Simulation summary

Compound	Space group	Case	Method	Remark	Result
distorted form of the adsorbate-free c-TaN(100) surface	-	C atom (in C3H5O2; bonded to 2 O and C) of reacted EtCOOH (split into C3H5O2 (on Ta) and H (on Ta)), coverage 0.65 per nm²	r²SCAN+rVV10	the thin slab distorts; the surface is metastable, as it has a lower form; other products may be lower	interatomic distance between bonded C and O atoms 1.27 Å; bond length d(C-C) 1.50 Å; vertical position with respect to the top non-H surface atom prior to adsorption 2.1 Å
monoclinic HfO2	P21/c	C on O's site next to Sc on Hf's site, charge +2, at a 3-fold site of O, C1 symmetry	RPBE at r²SCAN's lattice	-	smallest bond length r(C–O) at the defect centre 1.376 Å
amorphous SiO$_{2}$ with 4.1 F atoms/nm²	-	C atom (in C3H6O; bonded to O and 2 C, and to O of the surface) of reacted acetone (inserted into a surface Si-O bond), coverage 0.69 per nm²	r²SCAN+rVV10	one small patch, and a learned potential made the glass; the surface is metastable, as it has a lower form; other products may be lower	interatomic distance between bonded C and O atoms 1.43 Å; C-C bond length (min) 1.51 Å; d$_{max}$(C–C) 1.52 Å; interatomic distance of the C-O bond (adsorbate to substrate) 1.41 Å; vertical position with respect to the top non-H surface atom prior to adsorption -0.7 Å
bare Ru(0001)	-	C atom (in CO; bonded to O, and to Ru of the surface) of the adsorbed product of the step Ni(CO)4 → Ni(CO)3* + CO*, coverage 0.99 per nm²	r²SCAN+rVV10	the product may have lower forms	interatomic distance between bonded C and O atoms 1.15 Å; interatomic distance of the C-Ru bond (adsorbate to substrate) 1.88 Å; vertical position with respect to the top non-H surface atom prior to adsorption 2.0 Å
bare Si(100), with buckled dimers (p(2×2))	-	C atom (bonded to O and Cr, and to Si of the surface) of intact adsorbed Cr(CO)6, coverage 0.85 per nm²	r²SCAN+rVV10	-	interatomic distance between bonded C and O atoms 1.31 Å; interatomic distance between bonded C and Cr atoms 2.01 Å; interatomic distance of the C-Si bond (adsorbate to substrate) 1.96 Å; vertical position with respect to the top non-H surface atom prior to adsorption 1.3 Å
pristine NiAl (110) facet	-	C atom (in C2H3O; bonded to O and C, and to Ni of the surface) of reacted acetic acid (split into C2H3O (on Al and Ni) and OH (on Al and Ni)), coverage 1.08 per nm²	r²SCAN+rVV10	other products may be lower	interatomic distance between bonded C and O atoms 1.29 Å; bond length d(C-C) 1.50 Å; interatomic distance of the C-Ni bond (adsorbate to substrate) 1.85 Å; vertical position with respect to the top non-H surface atom prior to adsorption 1.7 Å
clean Pt(111)	-	C atom (in CO; bonded to O, and to 3 Pt of the surface) of the adsorbed product of the step Ru(dmbd)(CO)3 → Ru(dmbd)(CO)2* + CO* (dmbd = 2,3-dimethylbutadiene), coverage 0.94 per nm²	r²SCAN+rVV10	the program warned about the relaxation's electronic state; the product may have lower forms	interatomic distance between bonded C and O atoms 1.19 Å; length of the shortest bond from carbon to surface platinum 2.07 Å; largest C(adsorbate)–Pt(surface) bond distance 2.09 Å; vertical position with respect to the top non-H surface atom prior to adsorption 1.4 Å
bare Ir(111)	-	C atom (in C4MoO4; bonded to O and Mo; one of 3 alike) of reacted Mo(CO)6 (split into C4MoO4 (on Ir) and 2 × CO (on Ir)), coverage 0.98 per nm²	r²SCAN+rVV10	other products may be lower	interatomic distance between bonded C and O atoms 1.14 Å; interatomic distance between bonded C and Mo atoms 2.04 Å; vertical position with respect to the top non-H surface atom prior to adsorption 3.0 Å
Mo(110), with half a layer of O in threefold hollows (2×1)	-	C atom (bonded to O and Mo, and to 3 Mo of the surface) of intact adsorbed Mo(CO)6, coverage 0.89 per nm²	r²SCAN+rVV10	at best metastable, as a reacted form is lower	interatomic distance between bonded C and O atoms 1.29 Å; interatomic distance between bonded C and Mo atoms 2.31 Å; length of the shortest bond from carbon to surface molybdenum 2.02 Å; largest C(adsorbate)–Mo(surface) bond distance 2.44 Å; vertical position with respect to the top non-H surface atom prior to adsorption 0.5 Å
hydroxylated wurtzite ZnO(0001) (5.6 bridging OH/nm²)	-	C atom (in C5H7O2; bonded to O and 2 C; one of 2 alike) of reacted acetylacetone (enol) (split into C5H7O2 (on Zn) and H (on O)), coverage 0.92 per nm²	r²SCAN+rVV10	the slab has an unscreened polarization field; other products may be lower	interatomic distance between bonded C and O atoms 1.28 Å; C-C bond length (min) 1.40 Å; d$_{max}$(C–C) 1.51 Å; vertical position with respect to the top non-H surface atom prior to adsorption 1.5 Å
clean W(110)	-	C atom (in CO; bonded to O, and to 3 W of the surface) of the adsorbed product of the step Ru(dmbd)(CO)3 → Ru(dmbd)(CO)2* + CO* (dmbd = 2,3-dimethylbutadiene), coverage 0.88 per nm²	r²SCAN+rVV10	the product may have lower forms	interatomic distance between bonded C and O atoms 1.25 Å; length of the shortest bond from carbon to surface tungsten 1.97 Å; largest C(adsorbate)–W(surface) bond distance 2.50 Å; vertical position with respect to the top non-H surface atom prior to adsorption 1.4 Å
bare MgO(100)	-	C atom (bonded to O and 2 C; one of 2 alike) of intact adsorbed acetylacetone (enol), coverage 0.71 per nm²	r²SCAN+rVV10	at best metastable, as a reacted form is lower	interatomic distance between bonded C and O atoms 1.26 Å; C-C bond length (min) 1.42 Å; d$_{max}$(C–C) 1.49 Å; vertical position with respect to the top non-H surface atom prior to adsorption 3.0 Å
bixbyite In$_{2}$O$_{3}$	Ia-3	W–C complex (W$_{\mathrm{In}}$–C$_{\mathrm{O}}$), charge +3, C1 symmetry	PBEsol at r²SCAN's lattice	-	length of the defect's C-O bond 1.499 Å
clean Ta(110)	-	C atom (in C2H3O; bonded to O and C, and to 3 Ta of the surface) of reacted acetic acid (split into C2H3O (on Ta) and OH (on Ta)), coverage 0.81 per nm²	r²SCAN+rVV10	other products may be lower	interatomic distance between bonded C and O atoms 1.47 Å; bond length d(C-C) 1.50 Å; length of the shortest bond from carbon to surface tantalum 2.26 Å; largest C(adsorbate)–Ta(surface) bond distance 2.30 Å; vertical position with respect to the top non-H surface atom prior to adsorption 1.5 Å